First-principles data

Within r²SCAN, Co2Ga2GeSb (R3m) is found to have a density of 7.90 g/cm³, an energy above competing phases of 146 meV/atom, a cohesive energy of 3.62 eV/atom and a states at Fermi level of 0.60 per eV per atom.
Within r2SCAN+rVV10, ZnAlPSe (Pmn2_1) is found to have a density of 3.94 g/cm³, an energy above competing phases of 5 meV/atom and a cohesive energy of 3.69 eV/atom.